Simulation summary

r2SCAN+rVV10 predicts that LaPtSn2 (Cmcm) has a calculated density of 9.47 g/cm³, a formation energy ΔE_cp relative to the most competing phases of 15 meV atom⁻¹, an energy of cohesion of 5.28 eV/atom and a DOS at E_F of 0.38 per eV per atom.
r²SCAN gives MgGeF6 (R-3) a calculated density of 3.68 g/cm³, a formation energy ΔE_cp relative to the most competing phases of -120 meV atom⁻¹ and an energy of cohesion of 4.50 eV/atom.
r²SCAN predicts that Ti12Ga8N3F (R32) (nonmagnetic calculation) has a calculated density of 6.14 g/cm³, an energy of cohesion of 4.95 eV/atom and a DOS at E_F of 0.492 per eV per atom.
r2SCAN+U+rVV10 predicts that RbYMnWO6 (P21) has a calculated density of 6.11 g/cm³ and a formation energy ΔE_cp relative to the most competing phases of 22 meV atom⁻¹.
r²SCAN predicts that Lu8FeGe3O20 (P1) has a calculated density of 7.76 g/cm³, a formation energy ΔE_cp relative to the most competing phases of 38 meV atom⁻¹ and an energy of cohesion of 6.44 eV/atom.
r2SCAN+U predicts that tetragonal La2CoO4 (I4/mmm) has a calculated density of 6.94 g/cm³ and a formation energy ΔE_cp relative to the most competing phases of 26 meV atom⁻¹.
r²SCAN predicts that CaSc4O6 (Cmcm) has a calculated density of 4.11 g/cm³, a formation energy ΔE_cp relative to the most competing phases of 50 meV atom⁻¹, an energy of cohesion of 6.67 eV/atom and a DOS at E_F of 0.32 per eV per atom.
r²SCAN gives Cu15Te8 (P3m1) a calculated density of 7.47 g/cm³, a formation energy ΔE_cp relative to the most competing phases of 20 meV atom⁻¹, an energy of cohesion of 3.39 eV/atom and a DOS at E_F of 0.21 per eV per atom.
r2SCAN+rVV10 gives ZnInPSe (R3m) a calculated density of 4.99 g/cm³, a formation energy ΔE_cp relative to the most competing phases of 20 meV atom⁻¹ and an energy of cohesion of 3.22 eV/atom.
r2SCAN+rVV10 predicts that NaPH2 (C2/c) has a calculated density of 1.59 g/cm³, a formation energy ΔE_cp relative to the most competing phases of -15 meV atom⁻¹ and an energy of cohesion of 2.61 eV/atom.
r2SCAN+rVV10 predicts that LiBa2Zn16 (R3m) has a calculated density of 6.72 g/cm³, a formation energy ΔE_cp relative to the most competing phases of 71 meV atom⁻¹, an energy of cohesion of 1.90 eV/atom and a DOS at E_F of 0.40 per eV per atom.
r2SCAN+rVV10 gives RhInSb (F-43m) a calculated density of 8.92 g/cm³, a formation energy ΔE_cp relative to the most competing phases of 53 meV atom⁻¹, an energy of cohesion of 4.18 eV/atom and a DOS at E_F of 0.41 per eV per atom.
r²SCAN predicts that Mn3WO6 (R3) has a calculated density of 6.53 g/cm³, a formation energy ΔE_cp relative to the most competing phases of 19 meV atom⁻¹ and an energy of cohesion of 5.60 eV/atom.
GGA-PBEsol predicts that Sc8Ti9RhB36 (R-3m) has a calculated density of 4.40 g/cm³, a formation energy ΔE_cp relative to the most competing phases of 21 meV atom⁻¹ and a DOS at E_F of 0.17 per eV per atom.
r²SCAN gives Pd3Se2 (R32) a calculated density of 8.33 g/cm³, a formation energy ΔE_cp relative to the most competing phases of 18 meV atom⁻¹ and a DOS at E_F of 0.38 per eV per atom.
r²SCAN gives Ca3Al2O6 (R-3) a calculated density of 2.99 g/cm³, a formation energy ΔE_cp relative to the most competing phases of 48 meV atom⁻¹ and an energy of cohesion of 6.01 eV/atom. When Ca3Al2O6 (Pa-3) is measured, the density is 3.04 g/cm³ (293 K).